First-principles data

gas-phase ion-pair formation e⁻ + PH2(NHtBu) → PH(NHtBu)⁺ + H⁻ + e⁻ by ωB97M-V//ωB97X-D3(BJ) (remark: not checked against measurements) => thermochemical threshold at 0 K 9.00 eV
SiCl⁻ formation by electron attachment to gas-phase SiClI with loss of a neutral iodine atom by ωB97M-V//ωB97X-D3(BJ) (remark: not checked against measurements) => thermochemical threshold at 0 K 1.81 eV
electron-induced heterolytic cleavage Ta(SiH3)F4 → Ta(SiH3)F3⁺ + F⁻ in the gas phase by PBE0-D3(BJ)//ωB97X-D3(BJ) (remark: not checked against measurements) => thermochemical threshold at 0 K 9.86 eV
gas-phase dissociative electron attachment e⁻ + Bi(vinyl)3 → Bi(vinyl)2⁻ + C2H3 by B2GP-PLYP-D3(BJ)//ωB97X-D3(BJ) (remark: not checked against measurements) => thermochemical threshold at 0 K 1.18 eV